At the r2SCAN+U+rVV10 level, CoS2O6F2 [P-3] shows a hole effective density of states (Nv) at 300 K of 8.2e+20 per cm³, a splitting between the top valence band and the next same-spin band of 0.02 eV and an energy spacing ΔE between the α- and β-spin valence-band tops of 0.33 eV.
According to r2SCAN+U+rVV10, TlSnVCl6 [P312, trigonal] has a hole effective density of states (Nv) at 300 K of 7.8e+19 per cm³, a splitting between the top valence band and the next same-spin band of 0.58 eV and an energy spacing ΔE between the α- and β-spin valence-band tops of 0.49 eV.